crystal	space group	case	functional	remark	surface energy [J/m2]
Pt4Pd3Sb	I4/mmm	(100) facet, 9.9 Å thick layer	HSE12s	doubtful: it includes the strain energy of another functional's geometry	1.53
Ge2Sb2SeTe4	Cm	(010) surface, 11.8 Å film	DFT-r2SCAN	-	0.10
Sc4TiAs5	I4/m	(110) facet, 11.9 Å thick layer	vdW-DF-cx	doubtful: it includes the strain energy of another functional's geometry	1.35
Zr2TiSi2	P4/mbm	(100) surface, 3.4 Å film	DFT (LDA)	doubtful: it includes the strain energy of another functional's geometry	2.68
ordered BaS0.25Se0.75	R-3m	(11-20) facet, 4.6 Å thick layer	r2SCAN+D4	-	0.61
L12 CoPt3	-	(111) facet, 8.8 Å thick layer	optB88-vdW	doubtful: it includes the strain energy of another functional's geometry	1.98
Au3In4Sn2	I-4m2	(100) facet, 7.0 Å thick layer	DFT-r2SCAN	doubtful: the cell's symmetry or starting geometry may have kept it from a lower structure	0.62
CsKSiH6	F-43m	(110) facet, 5.7 Å thick layer	PBEsol+D3(BJ)	doubtful: it includes the strain energy of another functional's geometry	0.32
LuCoH3	Cmcm	(100) facet, 7.1 Å thick layer	MACE-MPA-0 (machine-learned potential)	-	1.25
AgCu5	Cmmm	(010) surface, 21.9 Å film	r2SCAN+SOC	doubtful: it includes the strain energy of another functional's geometry	1.78
HfZr2Cr2N5	C2/m	(010) facet, 8.9 Å thick layer	DFT-HSE06	doubtful: it includes the strain energy of another functional's geometry	1.00
GeSiO4	Cmmm	(010) surface, 6.1 Å film	r2SCAN+D3(BJ)-ATM	-	1.17